Simulation summary

Calculations on the (101) surface of Cr5B2P [I4/mcm] (ending in P over Cr and, on the other side, ending in Cr over B) with r²SCAN yield a mean surface energy of 2.75 J/m² and a mean tensile surface stress averaged over directions of 0.8 N/m.

Calculations on a ZrFe2Zn20(100) slab [Fd-3m] (4 Zn termination above Zn and, on the other side, 2 Zn termination above ZrZn4) with r²SCAN yield a mean surface energy of 1.44 J/m² and a mean tensile surface stress averaged over directions of 1.4 N/m.

With r²SCAN+rVV10, we obtain for a Cu2Al2Te3S(11-1) slab [C2] (CuAlTeS termination above Al and, on the other side, Cu termination above Te) a mean surface energy of 0.54 J/m², an empty surface states below conduction bottom of 0.41 eV and a mean tensile surface stress averaged over directions of 0.3 N/m.

Calculations on a UV2Al20(100) slab [Fd-3m] (4 Al termination above Al and, on the other side, 2 Al termination above UAl4) with r²SCAN yield a mean surface energy of 1.35 J/m² and a mean tensile surface stress averaged over directions of 2.2 N/m.

Calculations on an Y8SiSe4S3(10-11) slab [R-3m] (2 Y termination above Se2S2 and, on the other side, 2 Y termination above SiSe2S) with r²SCAN yield a mean surface energy of 1.37 J/m² and a mean tensile surface stress averaged over directions of 0.4 N/m.

Calculations on a Ta4AlC3 MAX phase(10-11) slab (TaAl (out of TaAlC) termination above Ta, C, TaC (out of Ta2C) and C and, on the other side, Ta (out of Ta2C) termination above Ta, C (out of TaAlC) and C) with r²SCAN yield a mean surface energy of 2.53 J/m² and a mean tensile surface stress averaged over directions of 2.0 N/m.

With r²SCAN, we obtain for a BaZnSi(10-11) slab [P63/mmc] (Ba termination above Zn and, on the other side, Zn termination above Si) a mean surface energy of 0.82 J/m² and a mean tensile surface stress averaged over directions of 0.3 N/m.

Calculations on the (110) surface of MnSnSb2O8 [Cmmm] (ending in 2 O over 2 Sb and, on the other side, ending in 2 O over MnSn) with r²SCAN yield a mean surface energy of 1.31 J/m² and a mean tensile surface stress averaged over directions of 1.4 N/m.

With r²SCAN, we obtain for a Zr2Au2In(110) slab [P4/mbm] (half a plane of Zr termination above 2 In and, on the other side, half a plane of Zr termination above Au) a mean surface energy of 1.54 J/m² and a mean tensile surface stress averaged over directions of 2.8 N/m.

Calculations on a Sc4PtAg2In(0001) slab [R-3m] (half a plane of Ag termination above Sc) with r²SCAN yield a mean surface energy of 1.39 J/m² and a mean tensile surface stress averaged over directions of 1.6 N/m.

With r²SCAN, we obtain for a ScMnFe(001) slab [Imma] (Sc termination above 2 Mn and, on the other side, 2 Fe termination above Sc) a mean surface energy of 1.88 J/m² and a mean tensile surface stress averaged over directions of 0.0 N/m.

Calculations on a Fe7Co(013) slab [Immm] (Fe termination above Fe, Fe and Co and, on the other side, Fe termination above Fe, Fe, Fe and Co) with r²SCAN yield a mean surface energy of 2.57 J/m² and a mean tensile surface stress averaged over directions of 2.1 N/m.

Calculations on the (11-21) surface of Sc3Ru3GeP2 [P-62m] (ending in RuGe over Sc and, on the other side, ending in 2 P over 2 Sc) with r²SCAN yield a mean surface energy of 1.85 J/m² and a mean tensile surface stress averaged over directions of 1.5 N/m.

Calculations on a Pd2In3(10-10) slab [P-3m1] (In termination above PdIn and, on the other side, PdIn termination above PdIn) with r²SCAN yield a mean surface energy of 1.02 J/m² and a mean tensile surface stress averaged over directions of 0.9 N/m.

With r²SCAN, we obtain for the (110) surface of Mo2FeB2 [P4/mbm] (ending in half a plane of B over Mo and, on the other side, ending in half a plane of B over Mo2B2) a mean surface energy of 3.45 J/m² and a mean tensile surface stress averaged over directions of 2.9 N/m.

With r²SCAN, we obtain for a HoPd2Sn(111) slab [Fm-3m] (Ho termination above Pd and, on the other side, Pd termination above Sn) a mean surface energy of 1.35 J/m² and a mean tensile surface stress averaged over directions of 2.7 N/m.

With r²SCAN, we obtain for a BaAl2O4(001) slab [P212121] (Ba2O2 termination above Al2O3 and, on the other side, Al2O3 termination above Al2O3) a mean surface energy of 1.35 J/m², a filled surface states above valence top of 0.89 eV, an empty surface states below conduction bottom of 0.33 eV and a mean tensile surface stress averaged over directions of 0.4 N/m.

With r²SCAN, we obtain for a Sr3PdIrO6(110) slab [C2/c] (O termination above Sr and, on the other side, SrO termination above O) a mean surface energy of 1.25 J/m², an empty surface states below conduction bottom of 0.21 eV and a mean tensile surface stress averaged over directions of 0.3 N/m.

Calculations on a schafarzikite-type NiSb2O4(210) slab (SbO2 (out of Ni2Sb2O4) termination above SbO2, SbO (out of SbO2), O, Ni2Sb2, O, O, 2 O (out of SbO2), 2 O (out of SbO2), Ni2Sb2O2 (out of Ni2Sb2O4) and SbO2 and, on the other side, 2 O (out of Ni2Sb2O4) termination above Sb (out of SbO2), Sb (out of SbO2), O, O (out of SbO2), Ni2SbO2 (out of Ni2Sb2O4) and SbO2) with r²SCAN+U yield a mean surface energy of 0.44 J/m², a filled surface states above valence top of 0.81 eV and a mean tensile surface stress averaged over directions of 0.2 N/m.

With r²SCAN, we obtain for a Pr3SbO7(001) slab [Cmcm] (Pr2O3 termination above 2 O and, on the other side, 2 O termination above PrSb) a mean surface energy of 1.29 J/m², a filled surface states above valence top of 0.43 eV, an empty surface states below conduction bottom of 0.25 eV and a mean tensile surface stress averaged over directions of 0.2 N/m.

Calculations on a Ca2AuZn(001) slab [Amm2] (Ca termination above Au and, on the other side, Ca termination above Zn) with r²SCAN yield a mean surface energy of 0.55 J/m² and a mean tensile surface stress averaged over directions of 0.6 N/m.

With r²SCAN, we obtain for a PrV2Al20(111) slab [Fd-3m] (Pr termination above 3 Al and, on the other side, 3 Al termination above 3 Al and 6 Al) a mean surface energy of 1.07 J/m² and a mean tensile surface stress averaged over directions of 2.3 N/m.

With r²SCAN, we obtain for an AgPtAsS2(001) slab [Cmc21] (S termination above S and AgPt and, on the other side, As termination above AgPt) a mean surface energy of 0.73 J/m² and a mean tensile surface stress averaged over directions of 1.1 N/m.

With r²SCAN, we obtain for a NdAuIn(11-21) slab [P-62m] (AuIn termination above Nd and, on the other side, 2 Au termination above 2 Nd) a mean surface energy of 1.01 J/m² and a mean tensile surface stress averaged over directions of 1.2 N/m.